Simulation summary

| compound | space group | system | theory | remark | specific surface energy [J m⁻²] |
|---|---|---|---|---|---|
| TiFeSb (210) surface | P4_2/mmc | - | r2SCAN | - | 1.39 |
| Ti2VO6 (100) surface | P4_2/mnm | - | r2SCAN+U+rVV10 | - | 1.23 |
| RhPd3ZnIn3 (01-12) surface | R-3m | - | r2SCAN | - | 1.08 |
| Cu2Te3 (111) surface | Pmma | - | r2SCAN | - | 0.23 |
| SrLaPrCo2ThO8 (100) surface | P4mm | - | r2SCAN | - | 1.06 |
| Zr5Ge2 (30-1) surface | C2/c | - | r2SCAN | - | 1.80 |
| BaCu5Si3 (130) surface | Cmcm | - | r2SCAN | perhaps lowered by a distortion | 1.08 |
| orthorhombic caesium tin bromide (110) surface | - | - | r2SCAN+rVV10 | - | 0.22 |
| Sr2CuO2Cl (10-17) surface | R-3m | - | r2SCAN | - | 0.61 |
| YHf2B6 (11-21) surface | P6/mmm | - | r2SCAN | - | 2.60 |
| ReMnB4 (111) surface | Pmma | - | r2SCAN | - | 3.23 |
| Al17P18H3 (010) surface | Cm | - | r2SCAN | - | 0.85 |
| ScCo2B2 (105) surface | I4/mmm | nonmagnetic calculation | r2SCAN | - | 2.46 |
| AgBe2AlTe4 (101) surface | I-42m | - | r2SCAN+rVV10 | - | 0.54 |
| IrOsSbTeS2 (001) surface | Pca2_1 | - | r2SCAN+rVV10 | may be polar | 1.47 |
| Ru3Al | P63/mmc | (10-10) surface | r2SCAN | - | 2.12 |
| Ni3CuZn4 (101) surface | I4/mmm | nonmagnetic calculation | r2SCAN | - | 1.51 |
| Pd2CuAg | P4/mmm | (001) surface | r2SCAN+rVV10 | - | 1.73 |
| Zn3Se2S (010) surface | Imm2 | - | r2SCAN+rVV10 | - | 0.56 |
| Zr15WN16 (20-23) surface | P-6m2 | - | r2SCAN | - | 2.05 |
| CsAgZrS3 (010) surface | Cmcm | - | r2SCAN+rVV10 | - | 0.48 |
| AcNiGe (001) surface | P4/nmm | nonmagnetic calculation | PBEsol | - | 0.44 |
| Mg2Cd5Sb2Te4 | C2/c | (10-6) surface | r2SCAN+rVV10 | perhaps lowered by a distortion | 0.42 |
| Hf4AsN4Te (001) surface | Cmmm | - | r2SCAN | - | 0.15 |
| HfTiSi4 (013) surface | Amm2 | - | r2SCAN | - | 1.66 |
| Rb2CdSn2S4 (101) surface | Iba2 | - | r2SCAN | - | 0.14 |
| ZnMoN2 (0001) surface | R3m | - | r2SCAN | may be polar | 1.65 |
| Pd3PtInAl (011) surface | Pmn2_1 | - | r2SCAN+rVV10 | - | 1.78 |
| Sc2Ga4O9 (11-22) surface | P-3c1 | - | r2SCAN | - | 1.28 |
| WMoTeSe3 (010) surface | Pmn2_1 | - | r2SCAN | - | 0.04 |
| Cu3HfTa3O12 (0001) surface | R3c | - | r2SCAN | - | 1.15 |
| Sc3Pb2N2 (0001) surface | P-3m1 | - | r2SCAN | - | 0.31 |